freestanding (001)-oriented HfO2 thin film 6 cation layers thick, cut from the ferroelectric orthorhombic Pca2_1 phase, polar direction c, strained +1.5% along both in-plane directions, compensating ions added per 27 Å² cell: 1 OH⁻ on the positive side, 1 H⁺ on the negative side; PBEsol on r2SCAN+rVV10 geometries (remark: not checked against measurements; rough, as the bare film leaves this phase); H2O adsorption energy per pair of charges placed on the faces, relative to the clean slab (negative if exothermic) -0.886 eV
a free-standing (010) film of 2 cation layers cut from polar orthorhombic (Pca21) Hf0.5Zr0.5O2, polar axis c, Hf and Zr in alternate planes, with 2 × (O replaced by 2 F) on each face per 27 Å² cell; one-shot HSE06 on r2SCAN+rVV10 orbitals and geometries (remark: not checked against measurements; it may have no barrier to the lower form; rough, as the bare film leaves this phase; only metastable); formation energy of the F-substituted slab from the clean slab and HF with loss of H2O, per O replaced by 2 F (negative if favourable) -2.048 eV